* R-3m YOF(0001) on C2221 Y3TaO7(110): r2SCAN+rVV10 work of interfacial separation 1.61 J/m^2, shortest nearest-neighbor distance across the interface 2.20 Å, interfacial dipole energy 0.603 eV
* film of cubic Fe (110) on tetragonal MgF<sub>2</sub> (101), coincidence cell 2: r2SCAN+rVV10 (remark: this method failed a lab check: work of separation) work of interfacial separation 0.778 J/m^2
* Ti-terminated Ti<sub>3</sub>AlC<sub>2</sub> (0001) (312 MAX type)/Sr (001) interface: r2SCAN+rVV10 work of separation (WoS) 1.65 J/m^2, interfacial work of adhesion (bounded above by 2γ of the metal) 0.837 J/m^2, equilibrium contact angle 0 °, separation between the metal and substrate slabs 3.01 Å
* Ta-terminated TaN (10−11) (tungsten carbide structure)/Fe (110) interface: r2SCAN+rVV10 work of separation (WoS) 4.53 J/m^2, interfacial work of adhesion (bounded above by 2γ of the metal) 4.53 J/m^2, equilibrium contact angle 53.4 °, separation between the metal and substrate slabs 2.18 Å